First-principles data

* interstitial O in amorphous In-Ga-Zn oxide (In:Ga:Zn = 2:1:1), at a site where it rests at charge 0 as a peroxide ion, with O bonded to Ga at 2.09 Å, In at 2.29 Å, and O bonded to In at 2.18 Å, In at 2.19 Å, Fermi level at the conduction band minimum, against ½O2: DD-PBE0 (remark: a learned potential made the glass; not checked against measurements, and a related check on crystals missed; one site in one model) formation energy (charge 0) 0.87 eV, formation energy (charge -2) -1.49 eV